Calculated properties

Sc11Rh4In9 [Cmmm], (010) surface
functional: r²SCAN+rVV10
γ_surf: 1.55 J/m2

(110)-oriented cubic zirconium dioxide surface
functional: r²SCAN+rVV10
remark: perhaps lowered by a distortion
γ_surf: 1.58 J/m2
observed: ZrO2 (monoclinic, P21/c): mean surface energy = 3.4 J/m² (surface enthalpy, anhydrous surface, averaged over facets, calorimetry on nanoparticles)

(001)-oriented tetragonal Tc5Si3 surface [I4/mcm]
functional: r2SCAN
γ_surf: 2.23 J/m2

BaPb2Bi2 [I4/mmm], (116) surface
functional: r²SCAN+rVV10
remark: perhaps lowered by a distortion
γ_surf: 0.44 J/m2

MoZn3 [Pm-3m], (110) surface
functional: r2SCAN
γ_surf: 2.27 J/m2

(010)-oriented orthorhombic HfBeBi surface [Cmcm]
functional: r²SCAN+rVV10
γ_surf: 0.24 J/m2

(10-13)-oriented hexagonal LaPd5 surface [P6/mmm]
functional: PBEsol
γ_surf: 1.70 J/m2

SrRhGe2 [Cmcm], (001) surface
functional: r2SCAN
γ_surf: 0.90 J/m2

Ga3S [R-3m], (10-17) surface
functional: r²SCAN+rVV10
remark: perhaps lowered by a distortion
γ_surf: 0.52 J/m2

(103)-oriented orthorhombic SrRhBi2 surface [Immm]
functional: r²SCAN+rVV10
γ_surf: 0.63 J/m2

orthorhombic SnO(SO4) [Pnma], (011) surface
functional: r2SCAN
γ_surf: 0.41 J/m2

(20-21)-oriented hexagonal TbGa3 surface [P63/mmc]
functional: r2SCAN
γ_surf: 1.07 J/m2

(10-13)-oriented trigonal Fe2Co3Ge surface [P-3m1]
functional: r2SCAN
γ_surf: 2.26 J/m2

(211)-oriented tetragonal In2SbP surface [I-42d]
functional: r²SCAN+rVV10
γ_surf: 0.74 J/m2

(110)-oriented orthorhombic Ti2NbAl surface [Cmcm]
functional: r2SCAN
γ_surf: 2.09 J/m2

(100)-oriented monoclinic CuMgInTe3 surface [Cm]
functional: r2SCAN
remark: may be polar
γ_surf: 0.41 J/m2

(102)-oriented tetragonal Cu2GaAlS4 surface [I-4]
functional: r2SCAN
γ_surf: 0.67 J/m2

(22-1)-oriented monoclinic Mg3TeSe2 surface [Cc]
functional: r2SCAN
γ_surf: 0.60 J/m2

TiV2Cr [Immm], (100) surface
functional: r2SCAN
γ_surf: 2.14 J/m2

(110)-oriented petzite Ag3AuTe2 surface
functional: r2SCAN
γ_surf: 0.25 J/m2

(112)-oriented tetragonal CdIn4I6 surface [P4/mnc]
functional: r2SCAN
γ_surf: 0.11 J/m2

Fe4Ni5 [I4/mmm], (107) surface
functional: r2SCAN
γ_surf: 2.42 J/m2

(0001)-oriented rhombohedral TlLaTe2 surface [R-3m]
functional: r²SCAN+rVV10
remark: may be polar
γ_surf: 0.68 J/m2

(001)-oriented monoclinic Cu2ZnSiSeS3 surface [Cm]
functional: r2SCAN
remark: may be polar
γ_surf: 1.17 J/m2

(10-11)-oriented rhombohedral Ta2Be3Zn surface [R-3m]
functional: r²SCAN+rVV10
γ_surf: 2.84 J/m2

MnSe [P63mc], (10-10) surface
functional: r2SCAN
γ_surf: 0.45 J/m2

(001)-oriented tetragonal NiGa5 surface [I4/mcm], spin polarization neglected
functional: r2SCAN
γ_surf: 0.91 J/m2

orthorhombic BaY2O4 (barium yttrium oxide) [Pnma], (001) surface
functional: r2SCAN
γ_surf: 0.93 J/m2

(302)-oriented orthorhombic TaNbCu2Al2 surface [Amm2]
functional: r2SCAN
γ_surf: 2.47 J/m2

(100)-oriented tetragonal ZrMo7 surface [P4/mmm]
functional: r2SCAN
γ_surf: 2.75 J/m2

(01-15)-oriented rhombohedral PrAgAl2 surface [R-3m]
functional: r2SCAN
γ_surf: 1.24 J/m2

(101)-oriented monoclinic Bi3Se4Br surface [C2/m]
functional: r²SCAN+rVV10
γ_surf: 0.30 J/m2